Computed values

cadmium tin arsenide in R-3m, (11-20) face, 6.0 Å thick film / LDA / surface formation energy 0.87 J m⁻²
tetragonal hafnium dihydride, (100) face, 3.5 Å thick film / PBEsol / E_vac − E_F 3.15 eV
TiMoSi2 in P21/m / LDA / atomic volume 14.0 Å³/atom
ordered Mo0.5W0.5S2, 2D slab / LDA / IP 6.04 eV
Zn3Cd2HgS6 in Pm / PBEsol / m_e* 0.12 m₀
ordered In0.5Al0.25Ga0.25P0.75As0.25 in Pm / MACE-MPA-0+D3(BJ) (machine-learned potential) / alloy formation enthalpy from the R3m parent compounds In2Ga2P3As and In2Al2P3As 0.756 meV atom⁻¹
hafnium silicon selenide in P4/nmm, (100) face, 9.0 Å thick film / r2SCAN / mean distance to the closest neighbouring atom 2.641 Å / z_max − z_min of the slab's atomic positions 7.529 Å / minimum interatomic distance 2.500 Å
Ti2GaAs3 in P-6m2, (11-20) face, 7.2 Å thick film / PET-OMAD-S (machine-learned potential) / surface formation energy 0.99 J m⁻²
Be3ZnSTe3 in R3m / RPBE (remark: doubtful) / B_0 83 GPa
ScIn2Cu3O6 in C2/m / PBEsol / mean bond length at the Sc site for 6-fold coordination 2.126 Å / mean bond length at the In site for 6-fold coordination 2.185 Å
CoCuAl in F-43m, (110) face, 3.9 Å thick film / PBE (remark: doubtful: it includes the strain energy of another functional's geometry) / surface formation energy 1.31 J m⁻²
Rb2Sn2O3 in R-3m / SCAN / ΔE_f -1.61 eV atom⁻¹